DFT results

Compound	Theory	Remark	Thermochemical threshold energy at 0 K [eV]
dissociative (e,2e) reaction of gas-phase GaH3(OH2) leading to neutral GaH2(OH2) and the H⁺ ion	r2SCAN-D4//ωB97X-D3(BJ)	not checked against measurements	17.00
the gas-phase dissociative ionization e⁻ + MoH(CO)5 → MoH(CO)4 + CO⁺ + 2 e⁻	ωB97M-V//ωB97X-D3(BJ)	not checked against measurements	15.65
the gas-phase dissociative electron attachment e⁻ + VH2 → VH⁻ + H	B2GP-PLYP-D3(BJ)//ωB97X-D3(BJ)	not checked against measurements	1.91
gas-phase DI channel e⁻ + InFCl2 → 2e⁻ + InCl2⁺ + F	r2SCAN-D4//ωB97X-D3(BJ)	not checked against measurements	12.65
the gas-phase dissociative electron attachment e⁻ + InMe2(SMe) → InMe(SMe) + CH3⁻	CCSD(T)//ωB97X-D3(BJ)	not checked against measurements	2.63
the gas-phase dissociative ionization e⁻ + TaBr2 → TaBr⁺ + Br + 2 e⁻	ωB97M-V//ωB97X-D3(BJ)	not checked against measurements; a ground state's spin is unsure	11.71
the gas-phase dissociative ionization e⁻ + Rh(CO)(NO) → Rh(NO) + CO⁺ + 2 e⁻	B2GP-PLYP-D3(BJ)//ωB97X-D3(BJ)	not checked against measurements	15.86
gas-phase dissociative electron attachment e⁻ + BH2(OiPr) → BH2 + OiPr⁻	r2SCAN-D4//ωB97X-D3(BJ)	not checked against measurements	4.08